DFT results

According to DFT (PBEsol), La2AgSi in No. 225 has an average volume per atom of 25 Å^3/atom. At the vdW-DF2 level, Hf3Ti3Fe4Ni2 in I4/mmm shows a DOS within ~0.4 eV of E_F of 0.947 states/eV per atom and an energy relative to the composition-weighted average of Hf3Fe2Ni and Ti3Fe2Ni in their P4/mmm forms of 24.61 meV/atom.